Simulation summary

With HSE06, we obtain for ordered AlP0.75As0.25(11-20) surface (#160) (thickness t = 7.9 Å) a theoretical E_gap of 2.04 eV.
Calculations on Ni3 Pt2(100) surface (#12) (thickness t = 11.2 Å) with GGA-PBE yield a magnetic moment of 0.60 μ_B/atom.
With r²SCAN, we obtain for a gold substitutional on platinum (AuPt) in geversite (platinum diantimonide) (substituted fraction x = 1/8) an average DOS within approximately ±0.4 eV of the Fermi level of 0.216 states/eV per atom.
Calculations on a gold substitutional on platinum (AuPt) (site 1 of 2) in Fe1 Pt3 (#123) (substituted fraction x = 1/24) with GGA-PBE yield a cell length a of 3.931 Å, a c lattice constant of 3.880 Å, an average bond length at the dopant site (12 nearest neighbors) of 2.792 Å and a relative change in volume per atom of 0.507 %.
With GGA-PBE, we obtain for a bismuth substitutional on antimony (BiSb) in Hf3 Sb1 (#194) (substituted fraction x = 1/6) an average DOS within approximately ±0.4 eV of the Fermi level of 1.006 states/eV per atom.
Calculations on a (111) film of Ag3Au (about 9 Å thick, with Al for the outermost Au) with GGA-PBE yield a work function of 4.62 eV.
Calculations on C4 Nb3 Zr1 (#166) with GGA-PBEsol yield an average DOS within approximately ±0.4 eV of the Fermi level of 0.333 states/eV per atom.
With r²SCAN, we obtain for Cd1 Pb1 S1 Se1 (#119) (remark: doubtful: the cell and its end members may not have kept one structure) an E_mix (ref. Pb2SSe and Cd2SSe, both P4/mmm) of 28.08 meV atom⁻¹.